DFT results

| Formula | Case | Theory | Remark | Result |
|---|---|---|---|---|
| fluorinated monoclinic HfO2(001), with 7.6 bridging F per nm² | recoil ejection of HfF from the surface, kick along the outward normal to the group HfF as a whole with ligands that it shared with its neighbours, which has 4 Hf-O, 1 Hf-F and 1 F-Hf bonds to the surface and whose Hf lies 1.13 Å below the highest atom, 1.06 nm² cell at 0 K | r²SCAN | not checked against measurements | frozen-atom removal energy (to take neutral HfF far away with every atom frozen) 20.68 eV |
| H/Si(100)-(2×1) (1 H per dimer atom, then H → Br at 1.7 nm⁻²) | recoil ejection of Br from the surface, T = 0 K, cell area A = 1.18 nm², outward recoil ⊥ surface, outermost Br bound to 1 surface Si | RPBE on r2SCAN geometries | the same calculation in r2SCAN missed its lab check on differences between elements' cohesive energies | frozen-atom removal energy (to take neutral Br far away with every atom frozen) 3.35 eV |
| rearranged form of α-cristobalite SiO2(101) with NH2 | recoil ejection of NH2 from the surface, whole NH₂ group kicked along the outward surface normal, 1 N–Si bond to the surface, group's N atom 0.89 Å below the topmost atom, 1.63 nm² cell, 0 K | RPBE on r2SCAN geometries | not checked against measurements | frozen-atom removal energy (to take neutral NH2 far away with every atom frozen) 4.80 eV |
| Cl-covered Si₀.₅Ge₀.₅(100)(2×1) (two Cl per dimer, one on each atom) | recoil ejection of Cl from the surface, kick 25° from the outward normal at a random open azimuth to the Cl atom, which has 1 Cl-Ge bond to the surface and is outermost, 1.22 nm² cell at 0 K | r²SCAN | not checked against measurements | frozen-atom removal energy (to take neutral Cl far away with every atom frozen) 3.55 eV |